Computed values

[DFT-HSE06] β-Ga2O3 in C2/m, Cr on Ga's site, charge +2, spin 1/2, on the Ga site with 4 O at a mean 1.84 Å, about Cs symmetry, nucleus: Ga with 6 O at 1.90 to 2.14 Å, 3.33 Å from the atom with the most spin (remark: the isotropic part lacks core polarization): isotropic ⁶⁹Ga hyperfine coupling a = 11.4 MHz, axial ⁶⁹Ga hyperfine coupling b (A∥ = a + 2b) = 1.07 MHz
[r2SCAN on HSE06 geometries] wurtzite GaN in P63mc, interstitial W, charge +3, spin 1/2, about Cs symmetry, nucleus: Ga with 3 N at 1.94 to 1.95 Å, 1 W at 2.40 Å and 5 Ga at 2.48 to 2.56 Å, part of the defect, 2.4 Å from the atom with the most spin (remark: the isotropic part lacks core polarization; in a test radical the isotropic part was over 25% off the all-electron value): isotropic ⁶⁹Ga hyperfine coupling a = -465 MHz, axial ⁶⁹Ga hyperfine coupling b (A∥ = a + 2b) = -10.7 MHz
[PBEsol on HSE06 geometries] gallium(III) arsenide, vacancy-oxygen pair (V_Ga–O_As), charge -1, spin 1/2, about Cs symmetry, nucleus: Ga with 4 As at 2.44 to 2.47 Å, 2.44 Å from the atom with the most spin, mean of 2 alike (remark: the isotropic part lacks core polarization): isotropic ⁶⁹Ga hyperfine coupling a = -12.6 MHz, axial ⁶⁹Ga hyperfine coupling b (A∥ = a + 2b) = 1.63 MHz
[PBEsol on HSE06 geometries] InGaZnO4 in P2/m, vacancy of Zn next to interstitial H, Ga and Zn ordered in rows, charge 0, spin 1/2, about C1 symmetry, nucleus: Ga with 5 O at 1.87 to 2.11 Å, 1.89 Å from the atom with the most spin (remark: this charge is never the stable one; the isotropic part lacks core polarization): isotropic ⁶⁹Ga hyperfine coupling a = -80.1 MHz, axial ⁶⁹Ga hyperfine coupling b (A∥ = a + 2b) = -0.63 MHz
[DD-PBE0 on HSE06 geometries] gallium(III) phosphide, phosphorus–gallium divacancy (V_P–V_Ga), charge +1, spin 1/2, about Cs symmetry, nucleus: Ga with 4 P at 2.34 to 2.38 Å, 2.35 Å from the atom with the most spin, mean of 2 alike (remark: the isotropic part lacks core polarization): isotropic ⁶⁹Ga hyperfine coupling a = -35.7 MHz, axial ⁶⁹Ga hyperfine coupling b (A∥ = a + 2b) = 4.47 MHz